r²SCAN run on zinc-blende MnTe finished: T_N = 72 K, mean-field ordering temperature = 185 K, asymptotic Curie temperature = -523 K, energy span of the magnon dispersion = 28 meV, maximum magnon velocity = 13 km s⁻¹; vs lab value: Néel temperature 60 K (zincblende, approximate, thick layer); MnTe (hexagonal, P63/mmc): Curie-Weiss temperature -690 K (polycrystal, magnetic susceptibility)
r2SCAN+rVV10 run on RbAgZnCl4 [P21/m] finished: average partial charge on rubidium by Bader partitioning = 0.88 e, average partial charge on silver by Bader partitioning = 0.61 e, average partial charge on zinc by Bader partitioning = 1.15 e, average partial charge on chlorine by Bader partitioning = -0.66 e
r²SCAN run on RbPdH2 [Cmcm] finished: ε_2 at 3 eV excluding the intraband (Drude) term = 1.7, ε_2 at 5 eV excluding the intraband (Drude) term = 1.8
r2SCAN+rVV10 run on Sr2AgSb [Amm2] finished: wavelength at the reflectance minimum = 520 nm, reflectance R(λ_dip) = 31 %
r²SCAN run on AgAu9Sn2 [P-1] finished: ρ × λ (worst axis) = 19.5 ×10⁻¹⁶ Ω m²
HSE run on AgUF6 [P42/mcm] finished: maximum absolute local magnetic moment on U (atomic-sphere integration) = 0.87 μ_B
r²SCAN run on SrYPd2P2 [P-3m1] finished: electric field gradient V_zz at P = -3.67 ×10²¹ V/m², η_Q(P) = 0.00
r²SCAN run on Ca5Sn2 [Cccm] finished: formation energy = -0.6 eV/atom
HSE run on C20H14S2 [P-1] finished: calculated E_g^dir = 3.05 eV, calculated E_g (with SOC) = 3.04 eV
r²SCAN run on Y4CoAu3 [P4/mmm] finished: first-neighbor distance r(Y–Co) = 3.00 angstrom, first-neighbor distance r(Y–Au) = 3.09 angstrom
r2SCAN+rVV10 run on MgTcCl6 [C2/m] finished: energy above hull (E_hull) = 37 meV/atom, energy of cohesion = 3.49 eV/atom, theoretical density = 3.00 g/cc
r2SCAN+U run on Pu2HCl3 [C2/m] finished: average partial charge on plutonium by Bader partitioning = 1.50 e, average partial charge on hydrogen by Bader partitioning = -0.72 e, average partial charge on chlorine by Bader partitioning = -0.76 e
r²SCAN run on Sc2Zr5O13 [R3] finished: dE_g/dP = 13.8 meV/GPa, calculated volumetric deformation potential of the energy gap = -2.91 eV, calculated direct-gap volume deformation potential a_V = -3.41 eV, K = 211 GPa
r²SCAN run on Mo2CoIr5 [Amm2] finished: calculated band-gap energy = 0.0 eV
r²SCAN run on SrCuVO4(OH) [P212121] finished: effective mass of electrons = 12.00 m₀
r²SCAN run on Ba7Ge6 [Pnma] finished: stiffness coefficient c44 = 22.7 GPa, stiffness coefficient c55 = 20.3 GPa, stiffness coefficient c66 = 19.7 GPa
r²SCAN run on Nb12Al3Sb [Pmmm] finished: absorption cross section per particle volume (C_abs/V) for a small sphere immersed in water, 400 to 700 nm = 11 μm²/μm³, absorption cross section per particle volume (C_abs/V) for a small sphere immersed in water, 700 to 1350 nm = 4.4 μm²/μm³
r²SCAN run on Sc7In3N2 [Cmmm] finished: n(N 2p) per atom summed over filled states = 4.2, mean energy of the filled nitrogen 2p states measured from the Fermi level = -4.45 eV
r²SCAN run on BaSr(SeO3)2 [R-3] finished: calculated band-gap energy = 4.7 eV
r2SCAN+rVV10 run on BaSrSnBr6 [P42nm] finished: average partial charge on barium by Bader partitioning = 1.58 e, average partial charge on strontium by Bader partitioning = 1.60 e, average partial charge on tin by Bader partitioning = 1.25 e, average partial charge on bromine by Bader partitioning = -0.74 e
r2SCAN+rVV10 shifted to the HSE06 gap run on Sr6PN2I3 [C2/m] finished: calculated energy difference ΔE (absorption onset minus band gap) = 0.10 eV, absorption threshold for vertical transitions at α = 10 μm⁻¹ = 3.25 eV, direct absorption coefficient at 589 nm = 0.00 per μm, ideal PCE at 0.5 μm absorber thickness (direct transitions only) = 8.3 %
r2SCAN+U run on Ti3NbO8 [C2/m] finished: maximum sphere-projected spin moment = 0.59 μ_B
r²SCAN run on Mo6Fe7 μ phase finished: d ln μ/d ln V of the magnetic moment μ = 1.87, K = 188 GPa
r²SCAN run on Sc6NbTe2 [P-62m] finished: real relative permittivity (n² − k²) at 633 nm = -3.5, absorptive part ε_2 of the complex permittivity for 633 nm light = 20